| crystal | symmetry | case | theory | remark | result |
|---|---|---|---|---|---|
| monoclinic HfPdGe | P2₁/m, monoclinic | r2SCAN structure, axes b < a < c | r²SCAN + Boltzmann transport with a constant relaxation time | this method missed its lab check on Hall coefficients for a constant mean free path; so anisotropic that a polycrystal's value can lie far from the mean | direction-averaged ordinary low-field Hall coefficient RH at 295 K (negative for electrons) 10.2 ×10⁻¹⁰ m³/C |
| isolated Cu adatom on one Ti layer pseudomorphic with Ta(110) | - | - | RPBE | not checked against measurements; the added element's arrangement is assumed | Ed (hopping, easiest direction) 0.219 eV |
| amorphous In-Ga-Zn-O (In:Ga:Zn = 3:1:1) | - | O vacancy (charge +1; the missing O was bonded to 3 In and 1 Zn; nearest metals In at 2.1 Å, In at 2.3 Å, Zn at 2.6 Å, In at 2.7 Å and Zn at 2.9 Å) | HSE06 on r²SCAN geometries | not checked against measurements; a learned potential made the glass; it may ionize in a larger cell; this form is never the stable one in HSE06 | square root of the second central moment of the full EPR spectrum due to In, Ga and H hyperfine interactions 207.3 mT; rms width of the whole ESR spectrum from In, Ga and H hyperfine coupling with the dominant nucleus omitted 127.8 mT; spin participation number divided by the number of atoms in the cell (N ≈ 170) 0.115 |
| C-type yttrium oxide | - | vacant oxygen site (Va_O), net spin 0 μB at charge +2 and 1 μB at charge +1 | HSE | such values missed their lab check | emission FWHM at 0 K for electron capture in charge state +2 0.50 eV |
| wurtzite ZnO with La on 8.33% of the cation sites and compensating vacancies on 4.17% of the cation sites | - | stress-free, one quasi-random Zn42La4O48 cell, single domain | r²SCAN+rVV10 | not checked against measurements | piezoelectric stress constant e33 1.34 C/m2; piezoelectric stress constant e31 -0.48 C/m2; piezoelectric stress constant e15 -0.28 C/m2; e31,f piezoelectric coefficient of a substrate-clamped film -1.15 C/m2 |
| tetragonal dihafnium silicide | I4/mcm, tetragonal | V_Hf–V_Si complex | GGA-PBEsol | the same calculation in r2SCAN missed its lab check on diffusion in compounds | Em along c 0.83 eV; Ea of diffusion along [001], formation energy included, stoichiometric material at 300 °C 6.87 eV |
| the gas-phase reaction CH3CH(CH3)CH3 → CH3C(CH3)CH3 + H | - | - | a collision-limit estimate on PBE0-D3(BJ) with Lindemann falloff | not checked against measurements | log k upper limit (base 10, k in s⁻¹) at 300 °C and 100 Pa N₂ -17.1 |
| InGaZnO₄ quenched into the amorphous state at 3 K ps⁻¹ | - | O atom (bonded to 3 In and 1 Zn; 3.99 Å from the defect) at an O vacancy holding one H (charge -1; as H on metal; the missing O was bonded to 2 Ga and 1 Zn; nearest metals Zn at 1.4 Å, Ga at 1.4 Å, Ga at 2.0 Å, Zn at 3.4 Å and Zn at 3.7 Å) | r²SCAN | such values missed their lab check; a learned potential made the glass; it may ionize in a larger cell; metals trap two of the electrons, and in HSE06 such forms are almost never as stable as charge +1 | oxygen-17 quadrupolar coupling C_Q 1.89 MHz; electric field gradient asymmetry parameter 0.52 |
| adsorbate-free Mo(110) | - | Ru atom (bonded to 8 C, and to Mo of the surface) of intact adsorbed RuCpEt(CO)2, coverage 0.89 per nm² | RPBE ΔSCF on r²SCAN+rVV10 geometries | its lab check passed, but had no case like this; its calibration, in a metal, may not carry over; less sure for a transition metal in a compound | Ru 3d5/2 core-level binding energy (CLBE, Fermi-level reference, aligned to one measured peak) 280.54 eV |
| Σ25 (534)[11-2] symmetric tilt grain boundary in diamond-cubic Si | - | - | r²SCAN | not checked against measurements | work of separation 2.45 J/m² |
| AlN (10-10) surface, otherwise clean | - | reaction NH3(g) + H* → NH2* + H2(g) (exchange with a surface group; the molecule's H atom bonds to the surface group's H atom, and the rest of the molecule stays on the surface) at a surface Al atom, 1.23 nm² cell | r²SCAN+rVV10 | the saddle covers only a later part of the step; the saddle may be that of another motion | ΔE_ZPE of the intrinsic activation barrier (adsorbed state → TS) -0.18 eV; ZPE correction to the transition state energy, referenced to the separated reactants -0.05 eV |
| the reactant complex of the gas-phase protolysis ZrCl4 + N2H4 → Zr(NH2NH)Cl3 + HCl | - | singlet | ωB97X-D3(BJ) | - | S − S(separated reactants) at 298 K and 1 bar -162.4 J/(mol K); Hirshfeld charge of the first reactant fragment -0.42 e |
| outward H diffusion at Ru(0001) | - | the most weakly bound atom of an adsorbed layer of 10.5 H atoms/nm² (6 per cell), with the others left on the surface, from its most stable site up to 2.15 Å deep to that on the surface | RPBE on rescaled rev-vdW-DF2 geometries | not checked against measurements; the saddle leads to a state with another adatom moved | overall activation barrier Ea (not ZPE-corrected) 0.06 eV |
| bixbyite In2O3 | Ia-3 | N on O's site next to interstitial H, charge +1, spin 1/2, about C1 symmetry | HSE | this charge is never the stable one | spin population summed over all H atoms 0.00 electrons; spin population summed over all In atoms -0.01 electrons; spin population summed over all N atoms 0.85 electrons; spin population summed over all O atoms 0.16 electrons |
| gaseous NMe2 | - | name: dimethylaminyl radical | ωB97M-V//ωB97X-D3(BJ) | spin-contaminated | N 2p character of the orbital vacated on vertical ionization 74 %; H 1s character of the orbital vacated on vertical ionization 20 %; C 2p character of the orbital vacated on vertical ionization 4 %; √⟨r²⟩ of the orbital emptied upon vertical ionization 1.4 Å |
| initially bare Cu(110), after adsorbing 2.8 Cl per nm² | - | removal of one surface atom as CuCl2(g), 0.72 nm² cell | rev-vdW-DF2//r²SCAN+rVV10 | not checked against measurements; an upper bound | energy required for removal at the least strongly held site found, any ligands being taken from the surface 4.36 eV |
| amorphous indium-gallium oxide (1:2 In:Ga) | - | H atom (of a hydroxyl; nearest O at 1.000 and 1.61 Å; its O has In at 2.13 Å (which has 6 O), In at 2.19 Å (5 O), In at 2.30 Å (6 O)) at interstitial H (charge +1; as a hydroxyl; nearest metals Ga at 2.5 Å, In at 2.6 Å, In at 2.6 Å, In at 2.9 Å and In at 2.9 Å) | r²SCAN | such values missed their lab check, which had only other elements; a learned potential made the glass; includes a lasting rearrangement of the glass | C_Q(²H) 0.193 MHz; electric field gradient asymmetry parameter 0.10 |
| alpha-quartz silica | P3₂21, trigonal | fluorine–phosphorus defect pair (F_O–P_Si), charge -1, spin 1/2, about C1 symmetry, nucleus: P with 3 O at 1.62 to 1.74 Å and 1 Si at 2.47 Å, part of the defect and with the most spin | r²SCAN on HSE06 geometries | this charge is never the stable one; the isotropic part lacks core polarization | ³¹P isotropic hyperfine interaction a_iso 824 MHz; ³¹P dipolar HFC A_dip (A∥ = A_iso + 2A_dip) 120 MHz |
| Hacac* → acac* + H* on the Ir(211) surface | - | Hacac: acetylacetone (enol), acac: acetylacetonate | rev-vdW-DF2 | this method missed its lab check | forward activation barrier from the adsorbed reactant 0.70 eV; ETS relative to the gas-phase reactant -1.59 eV |
| beta-silicon nitride | P6₃/m, hexagonal | oxygen at an interstitial site (Oᵢ), charge +1, spin 1/2, about C1 symmetry, nucleus: Si with 4 N at 1.69 to 1.80 Å, 1.8 Å from the atom with the most spin, the lower in isotropic coupling's size of 2 such | DD-PBE0 on HSE06 geometries | the isotropic part lacks core polarization | isotropic hyperfine constant a(²⁹Si) 15.5 MHz; axial spin-dipolar term b of the ²⁹Si A-tensor (A∥ = a_iso + 2b) -0.76 MHz |
| adsorbed CH₃F on the clean (001) surface of C54-TiSi₂ | - | coverage 0.64 per nm², intact | r²SCAN+rVV10 | the thin slab distorts; the surface is metastable, as it has a lower form | total Bader charge summed over the adsorbate atoms, net of nuclear charge -0.03 e; adsorbate-induced work-function shift, Δφ -0.50 eV |
| wurtzite AlN alloyed with Zn and Hf at 8.33% and 8.33% of the cation sites, respectively | - | (0001) film at +2% biaxial strain, one quasi-random Al40Zn4Hf4N48 cell | r²SCAN+rVV10 | - | (Z*11 + Z*22)/2 of Al, mean, with axis 3 along c 2.59 e; average Born effective charge of Al along the c axis 2.77 e; (Z*11 + Z*22)/2 of Zn, mean, with axis 3 along c 1.86 e; average Born effective charge of Zn along the c axis 2.01 e; (Z*11 + Z*22)/2 of Hf, mean, with axis 3 along c 3.48 e; average Born effective charge of Hf along the c axis 4.31 e |
| wurtzite AlN alloyed with Ca and Hf at 16.7% and 16.7% of the cation sites, respectively | - | (0001) film at 0% biaxial strain, one quasi-random Al32Ca8Hf8N48 cell | r²SCAN+rVV10 | - | average Bader charge per Al atom 2.49 e; average Bader charge per Ca atom 1.43 e; average Bader charge per Hf atom 2.30 e; average Bader charge per N atom -2.28 e |
| gas-phase dissociative electron attachment e⁻ + GaH(NEtMe) → GaH⁻ + NEtMe | - | - | ωB97M-V//ωB97X-D3(BJ) | not checked against measurements | 0 K thermochemical limit for the reaction 1.46 eV |